With PBEsol, we obtain for the (110) surface of HfNbMn2 (P4/mmm) (6.5 Å film) a calculated band gap of 0.00 eV.
Calculations on a (110) film of CaYS2 (~11 Å thick ({100} of the parent cubic lattice)) with r2SCAN yield a calculated band gap of 0.00 eV.
Calculations on the (110) surface of ZrTaIr2 (P4/mmm) (4.2 Å film) with HLE17 yield a calculated band gap of 0.00 eV.
With PBEsol+DMFT, we obtain for Mn3Ga (10-10) (P63/mmc, no. 194) (8.8 Å thick layer) (remark: not the ground state) a calculated band gap of 0.00 eV. As measured, bulk Mn3Ga (tetragonal DO22, I4/mmm) has a band gap of 0 eV (a metal, no gap).
With HSE06, we obtain for Ag2HgSiOSe3 (Cm) a calculated band gap of 1.14 eV.
With HSE06, we obtain for La2Fe2Al2C (010) (C2/m, no. 12) (4.2 Å thick layer) a calculated band gap of 0.00 eV.
With HSEsol, we obtain for a (100) film of NbPd (approximately 9 Å thick, indexed in the ordered unit cell, with V on the outermost Nb sites) a calculated band gap of 0.00 eV.
Calculations on CeIr2Ge2 (100) (P4/nmm, no. 129) (4.2 Å thick layer) with PBEsol yield a calculated band gap of 0.00 eV.